DFT results

SiH2(NMe2)2 adsorbed on α-cristobalite SiO2(101) with 4.9 single silanols per nm², molecular adsorption, coverage 0.61 nm⁻² by r²SCAN+rVV10 => shortest donor-H-to-acceptor distance in O-H···N hydrogen bonds from the surface 1.85 Å, largest change in silicon-nitrogen bond length on adsorption 0.026 Å, largest change in silicon-hydrogen bond length on adsorption -0.018 Å, largest change in carbon-nitrogen bond length on adsorption 0.016 Å